{"formula": "amorphous InGaZnO₄ with a surface OH density of 6.9 nm⁻²", "case": "band of the Ga-O stretch of OH bonded to Ga (one mode per cell) at the reacting site after the step O-SiH2(NEt2)* + H2O → O-SiH2(OH)* + HNEt2 (earlier: SiH2(NEt2)2 binds at O-H and loses NEt2 as HNEt2), 1.2 nm² cell", "xc": "rev-vdW-DF2", "remark": "not checked against measurements; one small patch, and a learned potential made the glass; the product may have lower forms", "infrared intensity (per cell, field normal to the surface) [km/mol]": 12}
{"formula": "a-InGaO (In:Ga = 2:1)", "case": "In atom (neighbours O at 1.99, 2.20, 2.21 and 2.59 Å; H at 2.07 Å; nearest metal Ga at 3.02 Å; 1.75 Å from the defect) with the most spin in its sphere at an O vacancy holding one H (charge 0; as H on metal; the missing O was bonded to 2 In and 2 Ga; nearest metals In at 1.8 Å, Ga at 2.1 Å, In at 2.5 Å, Ga at 2.9 Å and In at 3.0 Å)", "xc": "HSE06 on r²SCAN geometries", "remark": "a learned potential made the glass; it may ionize in a larger cell; this form is never the stable one in HSE06", "net s spin on the atom (in its PAW sphere) [electrons]": 0.117, "net p spin on the atom (in its PAW sphere) [electrons]": 0.070, "net d spin on the atom (in its PAW sphere) [electrons]": 0.010}
{"formula": "pristine monoclinic HfO₂(001)", "case": "surface O atom (bonded to 2 Hf, and to B of the adsorbate; level with the adsorbate-free surface's top heavy atom) beside intact adsorbed BF3, coverage 0.95 per nm²", "xc": "r²SCAN+rVV10", "remark": "the surface is metastable, as it has a lower form; partly dissociated, with a bond stretched by over 18%; at best metastable, as a reacted form is lower; a bond of the surface opens", "shortest bond length O-Hf [Å]": 2.11, "longest bond length O-Hf [Å]": 2.16, "bond length O-B (to the adsorbate) [Å]": 1.40}
{"formula": "clean AlN(101̄0)", "case": "C atom (in C10H24N3W; bonded to N and 3 C; one of 2 alike) of reacted W(NtBu)2(NMe2)2 (split into C10H24N3W (on Al and N) and C2H6N (on Al)), coverage 0.59 per nm²", "xc": "PBEsol ΔSCF on r²SCAN+rVV10 geometries", "remark": "not checked against measurements; other products may be lower", "core-level C 1s binding-energy shift (relative to C bonded to N and 3 C in gaseous W(NtBu)2(NMe2)2) [eV]": 0.23}